Calculated properties

We ran DFT-r2SCAN on an O atom (bonded to 2 In, 1 Ga and 1 Zn; 3.84 Å from the defect) at an O vacancy (charge 0; the missing O was bonded to 1 In and 2 Ga; nearest metals Ga at 1.2 Å, In at 1.9 Å, Ga at 2.1 Å, Ga at 3.3 Å and Zn at 3.4 Å) in amorphous InGaZnO_x (In/Ga/Zn molar ratio 2/1/2) (remark: such values missed their lab check; a learned potential made the glass; it may ionize in a larger cell) and found that its ¹⁷O quadrupole coupling constant (C_Q) is 3.19 MHz and its η (EFG) is 0.38.

We ran HSE06 on r2SCAN+rVV10 geometries on a Pbcn ZrO₂ (011) slab in vacuum (8 cation layers) (indexed on a 5.0 × 5.6 × 5.2 Å cell, bare) (remark: not checked against measurements) and found that its E_rel of the parent crystal (reference: bulk monoclinic P21/c) is 112.1 meV per cation.

When the reaction Ir(Me-amd)(CO)2(g) + SiH2Cl2(g) → IrSi(s) + 1/2 CH3CHNCH3(g) + 1/2 CH3NCCH2(g) + CH2NH(g) + 2 CO(g) + 2 HCl(g) (Me-amd: N,N'-dimethylacetamidinate) is calculated with optB88-vdW//rev-vdW-DF2 (remark: this method missed its lab check, putting depositions too far uphill), the ΔE_rxn (electronic) is 3.33 eV, the Gibbs free energy of reaction at 200 °C and 1 bar partial pressure of each gas is 0.37 eV, the Gibbs free energy of reaction at 300 °C and 1 bar partial pressure of each gas is -0.19 eV and the Gibbs free energy of reaction at 400 °C and 1 bar partial pressure of each gas is -0.74 eV.

When the hydrolysis of the Si-Si bond in Si(OH)₂F-SiH₃ (a cluster model of silicon) in aqueous solution (3 further explicit waters, in pure water, associative path) is calculated with r2SCAN-D4/SMD//B3LYP-D4 (remark: this method missed its lab check; the change with temperature is unreliable), the log10 k (Eyring, per bond, k in s⁻¹, 80 °C, pure water) is 0.2 and the log10 k (Eyring, per bond, k in s⁻¹, 160 °C, pure water) is 1.0.

When the aqueous cleavage of the Si-O bond of Si(OH)-O at a corner of the cube Si8O12, whose other corners bear H (a cluster model of SiO2) by OH⁻ (3 further explicit waters, etchant at 1 mol/L, associative path) is calculated with LC-ωPBE-D3(BJ)/SMD//B3LYP-D4 (remark: this method missed its lab check), the effective activation Gibbs energy at 25 °C (maximum rise above the lowest preceding minimum, reactants included) is 71.6 kJ mol⁻¹ and the log10 of the Eyring rate constant per bond (s⁻¹) at 25 °C and 1 M etchant is 0.2.

When an antiparallel bilayer of GaS on H-MoTe2 in AbA CbbC stacking (sites lettered from the bottom, anions in capitals, strained to a common lattice) is calculated with optB86b-vdW (remark: not checked against measurements), the electrostatic potential of the top vacuum region relative to the bottom one is 7.0 mV, the interlayer shear mode (SM) frequency for rigid layers is 13.3 cm^-1 and the interlayer breathing frequency ωLB in the rigid-layer model is 25.6 cm^-1.

We ran r2SCAN+rVV10 on a slab model of the antipolar orthorhombic Pbca HfO₂ (211) surface (free-standing, 5 cation layers) (indexed on a 10.0 × 5.2 × 5.0 Å cell, with 4 H2O taken up on each face per 89 Å² cell) (remark: not checked against measurements; sensitive to the arrangement of H) and found that its average bond length of OH bonded to 2 cations on the surface with the lower vacuum level is 2.14 Å, its mean Bader charge on OH coordinated to 2 cations on the lower-vacuum-level side is -0.69 e, its average cation–H₂O bond length for H₂O coordinated to 1 cation on the lower-vacuum-level face is 2.25 Å and its mean net charge per H₂O from Bader analysis (bound to 1 cation, lower-vacuum-level face) is 0.03 e.

When the hydrolysis of the Si-Si bond in Si(SiH₃)₂(OH)-SiH₃ (a cluster model of silicon) in aqueous solution (2 further explicit waters, in pure water, direct path with no adduct) is calculated with ωB97M-V/C-PCM//B3LYP-D4 (remark: this method missed its lab check), the effective activation Gibbs energy at 25 °C (maximum rise above the lowest preceding minimum, reactants included) is 129.0 kJ mol⁻¹ and the log10 k (Eyring, per bond, k in s⁻¹, 25 °C, pure water) is -9.8.

When substitutional O₂ at the Se site in a freestanding InSe monolayer is calculated with r2SCAN+rVV10 + spin-orbit coupling (remark: such values missed their lab check), the (2+/+) CTL above the VBM is -0.97 eV, the (2+/+) CTL below the CBM is 3.01 eV, the (+2/+1) charge transition level relative to the vacuum level is -7.21 eV, the (+/0) CTL above the VBM is -0.24 eV, the (+/0) CTL below the CBM is 2.29 eV and the (+1/0) charge transition level relative to the vacuum level is -6.48 eV.

We ran ωB97X-D3(BJ) on the reactant complex of the gas-phase reaction HfCpCl3 + cyclo[NHSiH2NHSiH2] → Hf(cyclo[NSiH2NHSiH2])CpCl2 + HCl (singlet; second reactant: a molecular model of a silazane ring of two Si; surface modeled: silicon nitride) and found that its r(H–Cl) for the bond made in the reaction is 2.83 Å and its Mayer bond order of the H–Cl bond formed in the reaction is 0.00.

We ran DFT-r2SCAN on a Zn atom (bonded to 4 O; 2.95 Å from the defect) at interstitial H (charge -1; as H on metal; nearest metals Ga at 1.6 Å, Zn at 2.0 Å, Zn at 2.8 Å, Zn at 2.9 Å and Zn at 3.1 Å) in non-crystalline Ga-Zn oxide of metal composition Ga:Zn = 1:5 (remark: not checked against measurements; a learned potential made the glass; usually not the lowest form at this charge; includes a lasting rearrangement of the glass; without the cell's charged background, about 0.2 eV higher per unit of positive charge; with the core hole its sign may differ) and found that its Zn 1s binding energy shift without final-state effects, relative to the Zn average in the defect-free film is -0.28 eV and its initial-state chemical shift of the Zn 1s XPS binding energy from the same atom's defect-free value is -0.19 eV.

We ran transition-state theory on RPBE//r2SCAN+rVV10 on the etch step (*Si)(*SiH)2SiF + HF(g) + NH3(g) → (*Si)(*SiH)SiF2 + *SiH2 + NH3(g) (HF breaking the Si-Si chain bond, with NH3 as the proton's relay) on H-covered Si(110) with one adatom bound to each topmost Si (1.25 nm² cell) (remark: r2SCAN+rVV10 missed its lab check on barriers) and found that its log10 of the rate constant in s⁻¹ for reaction from the adsorbed state at 25 °C is -17.1, its log10 of the rate constant in s⁻¹ for reaction from the adsorbed state at 250 °C is -4.7 and its log10 of the rate constant in s⁻¹ for reaction from the adsorbed state at 600 °C is 1.9.

We ran transition-state theory on ωB97M-V//r2SCAN+rVV10 on the reaction Si2H6(g) → SiH3* + SiH3* (dissociative adsorption; SiH3 goes to the Si atom and SiH3 to the C atom) at the two atoms of one dimer (bare Si and bare C) on 2×1-reconstructed Si(001), otherwise H-terminated (2.36 nm² cell) (remark: r2SCAN+rVV10 missed its lab check on barriers) and found that its log10 of the rate constant in s⁻¹ from the adsorbed state at 800 °C is 9.2 and its log10 of the rate constant in s⁻¹ from the adsorbed state at 1000 °C is 9.6.

When Geᵢ in diamond-cubic Ge (at the measured lattice, charge +1, spin 1/2, about Cs symmetry, nucleus: Ge with 4 Ge at 2.41 to 2.45 Å, 2.41 Å from the atom with the most spin) is calculated with PBEsol on HSE06 geometries (remark: this charge is never the stable one; the isotropic part lacks core polarization), the isotropic component of the germanium-73 hyperfine tensor is -13.8 MHz and the anisotropic ⁷³Ge hyperfine coupling constant b (A∥ = a + 2b) is -2.38 MHz.

When an O atom (bonded to O, In and Zn of the surface) of adsorbed atomic O on InGaZnO₄ (amorphous, bare surface) (coverage 0.86 per nm²) is calculated with r2SCAN on r2SCAN+rVV10 geometries (remark: one small patch, and a learned potential made the glass; a bond of the surface opens), the O Bader charge (ground state) is -0.67 e.

We ran ωB97M-V//r2SCAN+rVV10 on the reaction AlCl2* + F* + HCl(g) → AlCl3* + HF(g) at a top Al atom (originally bonded to 3 O and 3 F) on fluorinated α-phase Al₂O₃(0001) with 15.3 F per square nanometre (1.37 nm² cell) (remark: not checked against measurements; a state may be metastable) and found that its ΔE_uptake of the ligand is 1.33 eV.

When F* + SiH₄* → HF* + SiH₃* on Si-terminated C54-structured TiSi₂(111) is calculated with harmonic transition-state theory on r2SCAN+rVV10//rev-vdW-DF2 (remark: the same calculation in rev-vdW-DF2 missed its lab check on barriers; a pose with a barely broken bond is lower; the barrier may be far too high, as the path may not begin at the reactant's lowest pose), the log10 of the forward rate constant in s⁻¹ at 200 °C, per site at unit coverages is -4.0, the log10 of the forward rate constant in s⁻¹ at 300 °C, per site at unit coverages is -1.5 and the log10 of the forward rate constant in s⁻¹ at 400 °C, per site at unit coverages is 0.2.

We ran ωB97X-D3(BJ) on the gas-phase reaction Hf(CH3O)3Cp + SiH(OSiH3)3 → Hf(Si(OSiH3)3)(CH3O)2Cp + CH3OH (second reactant: a molecular model of a hydride; surface modeled: silica) and found that its internuclear separation of the reacting Hf–O bond in the first reactant is 1.94 Å, its Mayer bond order (MBO) of the reactive Hf–O bond in the first reactant is 1.02, its Hirshfeld charge of Hf in the first reactant is 0.73 e, its d(H–Si) of the reacting bond in the second reactant is 1.47 Å and its Mayer bond order (MBO) of the reactive H–Si bond in the second reactant is 0.97.

When the Al(CH₃CH(CH₂)CH₃)3 surface species on the Al-terminated (100) facet of RuAl is calculated with r2SCAN+rVV10//rev-vdW-DF2 (remark: the same calculation in rev-vdW-DF2 missed its lab check on binding energies), the harmonic-oscillator adsorption free energy at 10 Pa, 200 °C is -0.14 eV, the harmonic-oscillator adsorption free energy at 10 Pa, 300 °C is 0.17 eV and the harmonic-oscillator adsorption free energy at 10 Pa, 400 °C is 0.48 eV.

When an ordered monolayer of the phosphonic acid C12H27O3P (R-PO(OH)2 → RPO3* + H2, R = dodecyl) on clean W(110) (4.04 molecules per nm², 2 per cell) is calculated with rev-vdW-DF2 (remark: this kind of calculation missed its lab check), the monolayer thickness (top atom of the uncoated surface to top atom of the molecules, excluding H) is 14.3 Å.

When an O atom (in a molecule with no bond to the surface; bonded to C and Si; one of 3 alike) of intact adsorbed SiPh(OMe)3 on a-SiO₂ (4.1 Si-CH₃/nm²) (coverage 0.69 per nm²) is calculated with HSE06 ΔSCF on r2SCAN+rVV10 geometries (remark: its lab check passed, but had no case like this; one small patch, and a learned potential made the glass), the O 1s core-level binding energy (CLBE, from the surface's pre-adsorption vacuum level, aligned to one measured peak) is 536.99 eV and the O 1s relative binding energy (substrate line set to zero) is -0.29 eV.

We ran harmonic transition-state theory on r2SCAN+rVV10//rev-vdW-DF2 on the reaction Ru(tmm)* → Ru(CH2C(CH)CH2)* + H* on Ru(0001) precovered with 11.8 O per nm² (1.02 nm² cell, tmm: trimethylenemethane) (remark: the same calculation in rev-vdW-DF2 missed its lab check on clean surfaces' barriers; the layer rearranges into a higher form than its reference, and a lower one may exist) and found that its log10 kf(200 °C) in s⁻¹ is -4.4, its log10 kf(300 °C) in s⁻¹ is -1.4, its log10 kf(400 °C) in s⁻¹ is 0.6 and its log10 of the backward rate constant in site⁻¹ s⁻¹ at 300 °C and unit coverages is 6.2.

When a Zn atom (neighbours O at 1.89, 1.98 and 2.20 Å; H at 1.58 Å; nearest metal Zn at 2.56 Å; 1.58 Å from the defect) at an O vacancy holding two H (charge 0; as two H on metals; the missing O was bonded to 1 In and 3 Zn; nearest metals Zn at 2.0 Å, Zn at 2.1 Å, In at 2.4 Å, Zn at 2.6 Å and Zn at 2.6 Å) in amorphous In-Zn oxide (In:Zn = 1:5) is calculated with DFT-r2SCAN (remark: such values missed their lab check; a learned potential made the glass), the ⁶⁷Zn quadrupolar coupling constant C_Q is 34.6 MHz and the η (EFG) is 0.63.

When the surface step CH₃N(CH₂)CHCN(CH₃)CH₃* + O* → CH₃N(CH)CHCN(CH₃)CH₃* + OH* on the (0001) face of cobalt is calculated with optB88-vdW//rev-vdW-DF2 (remark: not checked against measurements), the reaction energy relative to isolated adsorbed species, without coadsorbate interactions is 0.25 eV.

When dissociative electron ionisation of an isolated CF₃CH₂CHF₂ molecule giving neutral CHF₂CHCF₃, H⁺ and 2 outgoing electrons (parent molecule: 1,1,1,3,3-pentafluoropropane) is calculated with r2SCAN-D4//ωB97X-D3(BJ), the 0 K thermochemical threshold energy is 17.81 eV.

We ran r2SCAN+rVV10 on O₂ on GaN(0001) with 75% of top Ga sites capped by OH and 25% by H₂O (coverage 0.95 per nm², intact) (remark: the slab has an unscreened polarization field; the surface is metastable, as it has a lower form) and found that its deformation energy of the surface is 0.00 eV, its adsorbate strain energy (distortion/interaction analysis) is 0.00 eV, its interaction energy of the strained adsorbate and surface in the distortion/interaction analysis is -0.13 eV, its nonlocal dispersion contribution to the adsorption energy is -0.08 eV, its change in zero-point energy upon adsorption is 0.02 eV and its maximum harmonic frequency of the adsorbate is 1625 cm^-1.

We ran DFT-HSE06 on polar orthorhombic HfO₂ (S.G. 29, Pca21), 3.12% O site vacancies, uncompensated (stress-free, Hf32O62 cell, single domain, axis 1 the long one and 3 along the polarization as counted from fluorite) (remark: not checked against measurements) and found that its elastic stiffness constant C11 is 380 GPa, its elastic stiffness constant C22 is 409 GPa, its elastic stiffness constant C33 is 388 GPa, its elastic stiffness constant C23 is 128 GPa, its elastic stiffness constant C13 is 107 GPa and its elastic stiffness constant C12 is 145 GPa.

When the fluorine–molybdenum neutral-atom pair in isolation (lowest electronic state found, relative to the separate atoms) is calculated with scalar-relativistic Hartree-Fock (remark: not checked against measurements), the potential energy of interaction with the atoms 0.2 Å apart is 7230.4 eV, the potential energy of interaction with the atoms 0.25 Å apart is 4520.3 eV, the potential energy of interaction with the atoms 0.3 Å apart is 2947.7 eV, the potential energy of interaction with the atoms 0.35 Å apart is 2004.3 eV, the potential energy of interaction with the atoms 0.4 Å apart is 1417.7 eV and the potential energy of interaction with the atoms 0.45 Å apart is 1036.1 eV.

When the oxidative reaction of the HO₂⁻ ion with the Ge–Ge linkage of Ge(GeH₃)F₂–GeH₃ (a molecular model of germanium) in aqueous medium (3 further explicit waters, etchant at 1 mol/L, multistep oxidation) is calculated with PBE0-D3(BJ)/SMD//B3LYP-D4 (remark: this method missed its lab check; the change with temperature is unreliable; ωB97M-V's barriers for Ge and SiGe are far above those from measured etch rates), the log10 of the Eyring rate constant per bond (s⁻¹) at 80 °C and 1 M etchant is 3.0.

When an isolated pair of neutral Ca and Ta atoms (lowest electronic state found, relative to the separate atoms) is calculated with scalar-relativistic PBE0 (remark: not checked against measurements), the potential energy of interaction with the atoms 0.3 Å apart is 8330.7 eV, the potential energy of interaction with the atoms 0.35 Å apart is 5555.7 eV, the potential energy of interaction with the atoms 0.4 Å apart is 3812.9 eV, the potential energy of interaction with the atoms 0.45 Å apart is 2663.5 eV, the potential energy of interaction with the atoms 0.5 Å apart is 1904.8 eV and the potential energy of interaction with the atoms 0.6 Å apart is 1046.5 eV.

We ran DFT-HSE06 on V_N–Mg_Si in beta-Si₃N₄ (on the N site with 3 Si neighbours at a mean 1.74 Å, net spin 1 μB at charge -2 and 0 μB at charge -3) (remark: the pair isn't bound at some charges; such energies were too low in their lab check) and found that its vertical emission energy for radiative capture of an electron by the defect in charge state -2 is 0.12 eV, its vertical absorption energy for exciting an electron from the defect at charge -3 to the conduction band is 1.73 eV, its vertical emission energy for radiative capture of a hole by the defect in charge state -3 is 4.03 eV and its vertical optical transition energy for hole ionization at q = -2 is 5.64 eV.

We ran RPBE//rev-vdW-DF2 on SiH₂SiH₂_ad → 2 SiH₂_ad on Co/Si-terminated CoSi(100) (remark: not checked against measurements) and found that its reaction energy relative to isolated adsorbed species, without coadsorbate interactions is 0.32 eV.